At the HSE06 on r²SCAN geometries level, an O atom (bonded to 2 In and 2 Ga; to 1 In and 2 Ga without the defect; 3.95 Å from the defect) at an O vacancy (charge 0; the missing O was bonded to 2 In, 1 Ga and 1 Zn; nearest metals Zn at 1.4 Å, In at 1.8 Å, In at 2.3 Å, Ga at 2.7 Å and Ga at 3.8 Å) in amorphous indium gallium zinc oxide with an atomic ratio of In:Ga:Zn = 2:3:1 (remark: such values missed their lab check; a learned potential made the glass) shows a ¹⁷O QCC (C_Q) of 3.44 MHz.

At the DFT-r2SCAN level, an O atom (bonded to 2 In and 1 Ga; 2.94 Å from the defect) at interstitial H (charge -1; as a hydroxyl; nearest metals In at 2.5 Å, In at 2.6 Å, In at 2.7 Å, Ga at 2.8 Å and Ga at 3.1 Å) in a-InGaO (In:Ga = 2:1) (remark: such values missed their lab check; a learned potential made the glass; metals trap two of the electrons, and in HSE06 such forms are almost never as stable as charge +1; includes a lasting rearrangement of the glass; the sign means little, as η is near 1) shows a ¹⁷O QCC (C_Q) of 3.85 MHz and a quadrupole asymmetry parameter η of 0.99.